DFT results

crystal & space group & method & remark & result \\
\hline
Te$_2$SO$_7$(010)/hexagonal CdSe(10$\bar{1}$0) & - & r2SCAN+rVV10 & - & ideal work of separation 0.129 J/m2; minimum interfacial distance 3.15 Å; interface dipole -0.199 eV \\
Ir(100)/orthorhombic SrZrO$_3$(010) & - & r2SCAN+rVV10 & - & minimum interfacial distance 2.08 Å; interface dipole 1.94 eV \\
Cu$_3$Sn(100)/Li$_2$Te(111) & - & r2SCAN+rVV10 & this method failed a lab check: work of separation & ideal work of separation 0.445 J/m2 \\
amorphous Si0.7Al0.3O1.85 on 4H-SiC & - & r2SCAN with hybrid band edges & a learned potential made the glass & valence band discontinuity (hole barrier) 3.39 eV \\
GaAs(110)/SrMg$_2$N$_2$(0001) & - & r2SCAN+rVV10 & - & ideal work of separation 0.639 J/m2; minimum interfacial distance 1.90 Å; interface dipole 1.07 eV \\
Fe$_3$Mn$_2$Si & P4/nmm & r2SCAN & - & shear modulus 76 GPa; modulus of elasticity in tension 192 GPa \\
NaInSe$_2$(10$\bar{1}$4) grown on NaInS$_2$(10$\bar{1}$4) & - & r2SCAN+rVV10 with HSE06 band edges & - & valence band offset E$_v$(NaInSe$_2$) − E$_v$(NaInS$_2$) 0.424 eV; conduction band offset E$_c$(NaInSe$_2$) − E$_c$(NaInS$_2$) -0.599 eV \\
Ag on BAs(110) & - & r2SCAN with HSE06 band edges & this method failed a lab check: a barrier's change between two contacts on one III–V crystal; this method failed a lab check: a barrier's change between two nitrides or other such compounds on Si or Ge & Φ$_{Bn}$ 1.42 eV; Φ$_{Bp}$ 0.341 eV \\
Pm-3m KMgF3(100) on P42/nmc HfO2(001) & - & r2SCAN+rVV10 with HSE06 band edges & - & valence band offset E$_v$(KMgF$_3$) − E$_v$(HfO$_2$) -1.86 eV; conduction band offset E$_c$(KMgF$_3$) − E$_c$(HfO$_2$) 1.64 eV \\
P63/mmc MoS2(0001) on Fd-3m C(110), fit 3 & - & r2SCAN+rVV10 & - & minimum interfacial distance 3.25 Å \\
AuSn(10$\bar{1}$0)/orthorhombic SrZrO$_3$(010) & - & r2SCAN+rVV10 & - & minimum interfacial distance 2.17 Å; interface dipole 1.38 eV \\
P4/nmm PbBrF(001) on P4/nmm ThOTe(001) & - & r2SCAN+rVV10 with HSE06 band edges & - & valence band offset E$_v$(PbBrF) − E$_v$(ThOTe) -2.07 eV; conduction band offset E$_c$(PbBrF) − E$_c$(ThOTe) 0.645 eV \\
Zr$_3$Te(110)/BP(110) & - & r2SCAN+rVV10 & - & minimum interfacial distance 2.21 Å; interface dipole -1.45 eV \\
MgS(100)/NaF(100) & - & r2SCAN+rVV10 & - & ideal work of separation 0.362 J/m2; minimum interfacial distance 1.99 Å; interface dipole 1.63 eV \\
1L GaTe contacted by VTe$_2$ & - & r2SCAN+rVV10 with HSE06 band edges & this method failed a lab check: a barrier's change between two contacts, against spectra & Φ$_{Bn}$ 1.21 eV; Φ$_{Bp}$ 0.908 eV \\
SrBa$_3$O$_4$ & Pm$\bar{3}$m & r2SCAN & - & strain ε of the best symmetry-retaining coincidence lattice with Si(001) 0.3 %; area of the smallest cell lattice-matched to silicon (001) to within 2% 30 Å²; ε$_{misfit}$ for the best simple lattice match to Si(001) without symmetry breaking 0.3 %; epitaxial strain on Si(001) (best simple match) 0.3 % \\